DFT results

Task: estimate the r²SCAN result for Ni2Si (Pnma) (Co2Si-type, b < a < c, uniaxial tension along [001], all other stress components relaxed).
Answer: Ni-Si bond length (most elongated bond of this type) under a tensile strain of 0% 2.388 Å, Ni-Si bond length (most elongated bond of this type) under a tensile strain of 1% 2.413 Å, Ni-Si bond length (most elongated bond of this type) under a tensile strain of 2.5% 2.455 Å, Ni-Si bond length (most elongated bond of this type) under a tensile strain of 5% 2.528 Å, Ni-Si bond length (most elongated bond of this type) under a tensile strain of 7.5% 2.609 Å and Ni-Si bond length (most elongated bond of this type) under a tensile strain of 10% 2.723 Å